First-principles data

rhombohedral ordered Ga0.8Al0.2As (No. 160) was studied in r²SCAN+rVV10, where its volume per atom equals 22.5 Å^3/atom.

Within r²SCAN+rVV10 with HSE06 band edges, GaS on MoTeS is found to have a conduction band offset (top layer relative to the bottom layer) of 1.21 eV.